Task: estimate the DD-r2SCAN result for Zn on In's site next to interstitial H in bixbyite In2O3 (space group Ia-3) (on the In site with 6 O neighbours at a mean 2.19 Å, net spin 1 μB at charge +1 and 0 μB at charge 0, in a metastable form at charge +1) (remark: the carrier changes its orbital on the way; the host also self-traps holes; such barriers missed their lab check, and real ones can be far lower).
Answer: Marcus hole-capture barrier, q = 0 0.01 eV

Task: estimate the DD-r2SCAN result for Sb incorporated on the Zr sublattice in m-zirconium oxide (total spin moment of 0 μB in the +1 charge state and 1 μB in the 0 charge state) (remark: one charge is never the lowest (negative U); such barriers missed their lab check, and real ones can be far lower).
Answer: electron capture barrier from Marcus theory (initial charge state +1) 0.03 eV

Q: What does r²SCAN give for the Sn-Ta pair (Sn_{Hf}–Ta_{Hf}) in monoclinic hafnium dioxide (total spin moment of 1 μB in the -2 charge state and 2 μB in the -3 charge state) (remark: the pair isn't bound at some charges; one charge would lose its carrier to a band; from an extrapolated curve; such barriers missed their lab check, and real ones can be far lower)?
A: The electron capture barrier from Marcus theory (initial charge state -2) is 0.25 eV.

Task: estimate the HSE result for an Al vacancy in rhombohedral perovskite lanthanum aluminum oxide (total spin moment of 1 μB in the 0 charge state and 0 μB in the -1 charge state) (remark: the same atoms are lower as another defect; one charge is never the lowest (negative U); from an extrapolated curve; such barriers missed their lab check, and real ones can be far lower).
Answer: electron capture barrier from Marcus theory (initial charge state 0) 1.38 eV, classical hole trapping barrier from configuration-coordinate potential energy curves, defect charge -1 before capture 0.01 eV and Marcus hole-capture barrier, q = -1 0.02 eV

Task: estimate the HSE result for the As-Si pair (As_{Si}–Si_{i}) in c-elemental silicon (total spin moment of 0 μB in the +1 charge state and 1 μB in the 0 charge state) (remark: it has rearranged away from the named sites; the carrier moves to other atoms on the way, and a lower barrier may exist; one vibration describes it poorly; such barriers missed their lab check, and real ones can be far lower).
Answer: electron capture barrier from Marcus theory (initial charge state +1) 0.16 eV

Task: estimate the r²SCAN result for the S-vacancy pair (S_{N}–V_{Ga}) in hexagonal gallium mononitride (total magnetic moment 3 μB for q = +1 and 2 μB for q = 0, metastable configuration at q = 0) (remark: the spin is unsure; other motions may carry the capture; the carrier moves to other atoms on the way, and a lower barrier may exist; such barriers missed their lab check, and real ones can be far lower).
Answer: electron capture barrier from Marcus theory (initial charge state +1) 1.03 eV

Task: estimate the DD-r2SCAN result for the S-vacancy pair (S_{O}–V_{Ga}) in β-gallia (space group C2/m, No. 12) (mean bond lengths 1.84 Å to the 4 O neighbours of the Ga site and 1.87 Å to the 3 Ga neighbours of the O site, net magnetization 1 μB at charge 0 and 0 μB at charge -1) (remark: the same atoms are lower as another defect; the host also self-traps holes; such barriers missed their lab check, and real ones can be far lower).
Answer: Marcus hole-capture barrier, q = -1 1.01 eV

Task: estimate the HSE result for Sn on Y's site in cubic Y2O3 (space group Ia-3) (on the Y site with 6 O neighbours at a mean 2.28 Å, net spin 0 μB at charge -1 and 1 μB at charge -2) (remark: one charge is never the lowest (negative U); from an extrapolated curve; such barriers missed their lab check, and real ones can be far lower).
Answer: electron capture barrier from Marcus theory (initial charge state -1) 0.20 eV

Task: estimate the DD-r2SCAN result for Sn on C's site next to interstitial H in C (space group Fd-3m) (net spin 0 μB at charge +1 and 1 μB at charge 0) (remark: the pair isn't bound at some charges; other motions may carry the capture; the carrier moves to other atoms on the way, and a lower barrier may exist; one vibration describes it poorly; such barriers missed their lab check, and real ones can be far lower).
Answer: electron capture barrier from Marcus theory (initial charge state +1) 0.48 eV

Task: estimate the HSE result for Ir incorporated on the Si sublattice in 3C-carborundum (total spin moment of 0 μB in the +1 charge state and 1 μB in the 0 charge state) (remark: such barriers missed their lab check, and real ones can be far lower).
Answer: electron capture barrier from Marcus theory (initial charge state +1) 0.01 eV, classical hole trapping barrier from configuration-coordinate potential energy curves, defect charge 0 before capture 2.32 eV and Marcus hole-capture barrier, q = 0 2.05 eV

Task: estimate the r²SCAN result for a Se-on-Zn antisite in zinc-blende ZnSe (space group F-43m, No. 216) (total spin moment of 0 μB in the 0 charge state and 1 μB in the -1 charge state) (remark: a lower electronic state was found; one vibration describes it poorly; from an extrapolated curve; such barriers missed their lab check, and real ones can be far lower).
Answer: electron capture barrier from Marcus theory (initial charge state 0) 0.09 eV, classical hole trapping barrier from configuration-coordinate potential energy curves, defect charge -1 before capture 0.21 eV and Marcus hole-capture barrier, q = -1 0.09 eV

Q: What does DD-r2SCAN give for Ta incorporated on the Hf sublattice in ordered Hf0.5Zr0.5O2 (space group Pc, No. 7) (total spin moment of 1 μB in the 0 charge state and 2 μB in the -1 charge state) (remark: such barriers missed their lab check, and real ones can be far lower)?
A: The electron capture barrier from Marcus theory (initial charge state 0) is 0.00 eV.

Q: What does DD-r2SCAN give for a B vacancy in hexagonal boron nitride (total spin moment of 1 μB in the 0 charge state and 2 μB in the -1 charge state) (remark: may be a broken-symmetry spin state; such barriers missed their lab check, and real ones can be far lower)?
A: The Marcus hole-capture barrier, q = -1 is 2.03 eV.

Q: What does HSE give for Au incorporated on the Ge sublattice in rutile germanium oxide (total magnetic moment 0 μB for q = +1 and 1 μB for q = 0, metastable configuration at q = 0) (remark: the carrier changes its orbital on the way; such barriers missed their lab check, and real ones can be far lower)?
A: The electron capture barrier from Marcus theory (initial charge state +1) is 0.09 eV, the classical hole trapping barrier from configuration-coordinate potential energy curves, defect charge 0 before capture is 0.19 eV and the Marcus hole-capture barrier, q = 0 is 0.17 eV.

Task: estimate the HISS result for Au incorporated on the Ti sublattice in rutile titanium(IV) oxide (net spin moment of 1 μB for the 0 charge state and 0 μB for the -1, metastable (not ground-state) structure at 0 and -1) (remark: one charge is never the lowest (negative U); depends on the cell's size; a lower state was found; such barriers missed their lab check, and real ones can be far lower).
Answer: electron capture barrier from Marcus theory (initial charge state 0) 0.23 eV

Task: estimate the HSE result for the Zr-Li pair (Zr_{Si}–Li_{i}) in alpha-quartz silicon(IV) oxide (space group P3221, No. 154) (total spin moment of 0 μB in the +1 charge state and 1 μB in the 0 charge state) (remark: such barriers missed their lab check, and real ones can be far lower).
Answer: electron capture barrier from Marcus theory (initial charge state +1) 0.03 eV

Q: What does HISS give for the vacancy-H pair (V_{As}–H_{i}) in zinc-blende gallium monoarsenide (total spin moment of 1 μB in the +1 charge state and 0 μB in the 0 charge state) (remark: one charge is never the lowest (negative U); one vibration describes it poorly; other motions may carry the capture; from an extrapolated curve; such barriers missed their lab check, and real ones can be far lower)?
A: The electron capture barrier from Marcus theory (initial charge state +1) is 0.02 eV.

Q: What does HISS give for interstitial H in Cu2O (space group Pn-3m) (net spin 1 μB at charge 0 and 0 μB at charge -1, in a metastable form at charge 0) (remark: one vibration describes it poorly; such barriers missed their lab check, and real ones can be far lower)?
A: The electron capture barrier from Marcus theory (initial charge state 0) is 0.70 eV and the Marcus hole-capture barrier, q = -1 is 0.47 eV.

Task: estimate the DD-r2SCAN result for the C-C pair (C_{Si}–C_{Si}) in β-trisilicon tetranitride (space group P63/m, No. 176) (total magnetic moment 1 μB for q = +1 and 0 μB for q = 0, metastable configuration at q = +1) (remark: the pair isn't bound at some charges; such barriers missed their lab check, and real ones can be far lower).
Answer: Marcus hole-capture barrier, q = 0 0.04 eV

Q: What does HISS give for a vacancy of Ga in zinc-blende GaP (space group F-43m) (net spin 1 μB at charge -2 and 0 μB at charge -3) (remark: such barriers missed their lab check, and real ones can be far lower)?
A: The electron capture barrier from Marcus theory (initial charge state -2) is 0.48 eV and the Marcus hole-capture barrier, q = -3 is 0.86 eV.

Task: estimate the HISS result for the P-vacancy pair (P_{Ge}–V_{Ge}) in diamond-cubic germanium (space group Fd-3m, No. 227) (total spin moment of 0 μB in the -1 charge state and 1 μB in the -2 charge state) (remark: the spin is unsure; other motions may carry the capture; such barriers missed their lab check, and real ones can be far lower).
Answer: Marcus hole-capture barrier, q = -2 0.46 eV

Task: estimate the DD-r2SCAN result for vanadium incorporated on the Zn sublattice in wurtzite zinc monoxide (space group P63mc, No. 186) (total spin moment of 0 μB in the +3 charge state and 1 μB in the +2 charge state) (remark: such barriers missed their lab check, and real ones can be far lower).
Answer: electron capture barrier from Marcus theory (initial charge state +3) 0.33 eV, classical hole trapping barrier from configuration-coordinate potential energy curves, defect charge +2 before capture 0.01 eV and Marcus hole-capture barrier, q = +2 0.01 eV

Task: estimate the r²SCAN result for a native O interstitial in rock-salt magnesium monoxide (total spin moment of 0 μB in the 0 charge state and 1 μB in the -1 charge state) (remark: one charge is never the lowest (negative U); from an extrapolated curve; such barriers missed their lab check, and real ones can be far lower).
Answer: electron capture barrier from Marcus theory (initial charge state 0) 0.19 eV and Marcus hole-capture barrier, q = -1 0.13 eV

Q: What does HSE give for a native P interstitial in zinc-blende indium monophosphide (space group F-43m, No. 216) (total spin moment of 0 μB in the +1 charge state and 1 μB in the 0 charge state) (remark: other motions may carry the capture; one vibration describes it poorly; from an extrapolated curve; such barriers missed their lab check, and real ones can be far lower)?
A: The Marcus hole-capture barrier, q = 0 is 0.00 eV.

Q: What does r²SCAN give for the B-vacancy pair (B_{Si}–V_{Si}) in zinc-blende Si0.5Ge0.5 (space group F-43m, No. 216) (alloy with ordered site occupancy, spin-only moment 1 μ_B at charge state -2, 0 μ_B at charge state -3) (remark: the spin is unsure; the same atoms are lower as another defect; the pair isn't bound at some charges; one charge would lose its carrier to a band; other motions may carry the capture; such barriers missed their lab check, and real ones can be far lower)?
A: The Marcus hole-capture barrier, q = -3 is 1.22 eV.